First-principles data

When Bi(NO3)(SeO3) [C2/c] is calculated with r²SCAN + SOC, the r2SCAN gap with the coupling is 3.28 eV.

We ran r²SCAN+rVV10 on Mg4Se6Sn [Cc, No. 9] and found that its calculated least direct gap with spin-orbit coupling is 2.15 eV.